Computed values

crystal & case & theory & remark & max. Ar depth relative to the highest host atom (positive below, negative above) [Å] & closest-approach distance r_min of the projectile to any fluorine atom [Å] & closest-approach distance r_min of the projectile to any hydrogen atom [Å] & closest-approach distance r_min of the projectile to any oxygen atom [Å] \\
\hline
α-quartz SiO2(0001) with a geminal silanol coverage of 9.7 nm⁻² after HF addition at 5.6 nm⁻² & one impact of a neutral 25 eV Ar atom, θ = 0°, aim point 0.1 Å from the topmost Si atom, impact parameters 0.63 Å to O at 3.1 Å above the top and 0.63 Å to H at 2.6 Å above the top, T = 0 K & r²SCAN molecular dynamics & one trajectory, not a mean & -1.21 & 2.49 & 1.70 & 1.69 \\